Calculations on an N vacancy near the interface of Si3N4 on the polar faces of Al0.25Ga0.75N (3.3 Å into the Al0.25Ga0.75N from interface 2, the N face, (000-1), of Al0.25Ga0.75N against Si3N4, at a site bonded to 1 Al + 3 Ga, Fermi level at the VBM of Al0.25Ga0.75N, against N2 molecules) with r²SCAN (remark: one site in one model; not checked against measurements) yield a ΔH_f (q = +2) of 1.46 eV, a ΔH_f (q = +1) of 1.75 eV, a ΔH_f (q = 0) of 4.35 eV and a ΔH_f (q = -1) of 6.45 eV.

With r2SCAN-D4//ωB97X-D3(BJ), we obtain for the gas-phase dissociative ionization e⁻ + SiH(NsBu2) → SiH + NsBu2⁺ (rearranged) + 2 e⁻ (remark: not checked against measurements) a thermodynamic energy threshold E_thr at 0 K of 8.38 eV.